Task: estimate the r²SCAN+rVV10 result for In3SeBr7 (space group P3m1).
Answer: magnetic moment per atom 0.00 μ_B/atom

Q: What does DFT-PBEsol give for Pa3Sn4 (space group No. 220)?
A: The magnetic moment per atom is 0.00 μ_B/atom.

Task: estimate the DFT-HSE06 result for KCd(CO3)F (space group No. 188).
Answer: magnetic moment per atom 0.00 μ_B/atom

Q: What does DFT-r2SCAN give for K2MnWO6 (space group Fm-3m)?
A: The magnetic moment per atom is 0.00 μ_B/atom.

Task: estimate the r²SCAN+rVV10 result for Tl2BaPbSe4 (space group I222).
Answer: magnetic moment per atom 0.00 μ_B/atom

Q: What does HSEsol give for SrZn2P2 (space group P-3m1)?
A: The magnetic moment per atom is 0.00 μ_B/atom.

Q: What does DFT-HSE06 give for beta-pentalithium aluminate?
A: The magnetic moment per atom is 0.00 μ_B/atom.

Task: estimate the r²SCAN+rVV10 result for gallium(I) bromide (GaBr) (space group No. 62).
Answer: magnetic moment per atom 0.00 μ_B/atom

Q: What does DFT-PBE give for Li2MgSi (space group F-43m)?
A: The magnetic moment per atom is 0.00 μ_B/atom.

Task: estimate the DFT-r2SCAN result for Li4Ge7O16 (space group No. 10).
Answer: magnetic moment per atom 0.00 μ_B/atom

Task: estimate the DFT-r2SCAN result for Nb2V4ZnAl (space group No. 47).
Answer: magnetic moment per atom 0.00 μ_B/atom

Task: estimate the DFT-PBE result for SrNi3Rh2Sb3 (space group No. 63).
Answer: magnetic moment per atom 0.00 μ_B/atom

Q: What does r²SCAN+rVV10 give for K3Sc4NbO10 (space group No. 1)?
A: The magnetic moment per atom is 0.00 μ_B/atom.

Task: estimate the r²SCAN+D4 result for SbCl3F6 (space group No. 14).
Answer: magnetic moment per atom 0.00 μ_B/atom

Q: What does DFT-PBE give for Cu2TiTe2 (space group No. 164)?
A: The magnetic moment per atom is 0.00 μ_B/atom.

Q: What does HSE06+D3 give for K2MnAuF8 (space group No. 12)?
A: The magnetic moment per atom is 0.00 μ_B/atom.

Task: estimate the DFT-r2SCAN result for K2YGaTe4 (space group No. 82).
Answer: magnetic moment per atom 0.00 μ_B/atom

Q: What does DFT-r2SCAN give for CuAl (space group No. 63)?
A: The magnetic moment per atom is 0.00 μ_B/atom.

Q: What does r²SCAN+D4 give for lanthanum oxyselenide (La2O2Se) (space group No. 12)?
A: The magnetic moment per atom is 0.00 μ_B/atom.

Q: What does r²SCAN+rVV10 give for Fe2Si3 (space group P4/mmm)?
A: The magnetic moment per atom is 0.00 μ_B/atom.

Task: estimate the r²SCANh result for Ra2AcBiO6 (space group No. 87).
Answer: magnetic moment per atom 0.00 μ_B/atom

Task: estimate the DFT-r2SCAN result for SiAs (space group P2/m).
Answer: magnetic moment per atom 0.00 μ_B/atom

Task: estimate the r²SCAN+rVV10 result for TlSnF3 (space group No. 4).
Answer: magnetic moment per atom 0.00 μ_B/atom

Task: estimate the DFT-r2SCAN result for FeVMoO7 (space group No. 146).
Answer: magnetic moment per atom 0.00 μ_B/atom

Task: estimate the r²SCAN+U result for Cs2VF6 (space group I4/mmm) (remark: the magnetic order is undecided).
Answer: magnetic moment per atom 0.11 μ_B/atom

Task: estimate the DFT-HSE06 result for Ba2AlUO6 (space group No. 225).
Answer: magnetic moment per atom 0.00 μ_B/atom

Task: estimate the DFT-PBE result for cubic hafnia (space group No. 225).
Answer: magnetic moment per atom 0.00 μ_B/atom

Q: What does DFT-r2SCAN give for Si2BON3 (space group No. 31)?
A: The magnetic moment per atom is 0.00 μ_B/atom.

Q: What does DFT-PBE give for NbRhP (space group No. 62)?
A: The magnetic moment per atom is 0.00 μ_B/atom.

Q: What does DFT-PBE give for Z-phase CrTaN?
A: The magnetic moment per atom is 0.00 μ_B/atom.

Q: What does DFT-r2SCAN give for Li2ZnF4 (space group Imma)?
A: The magnetic moment per atom is 0.00 μ_B/atom.

Task: estimate the r²SCAN+U result for CsZnNiF6 (space group No. 74).
Answer: magnetic moment per atom 0.00 μ_B/atom